Computed values

compound & symmetry & functional & result \\
\hline
La3TeO7 & Cmcm & r²SCAN & absorptive part of the interband relative permittivity at 3 eV 1.6; absorptive part of the interband relative permittivity at 5 eV 0.79 \\
Cu6Au2Al & C2/m & r²SCAN & ⟨V_Bader⟩(Cu) 12.2 Å3; ⟨V_Bader⟩(Au) 20.9 Å3; ⟨V_Bader⟩(Al) 6.7 Å3 \\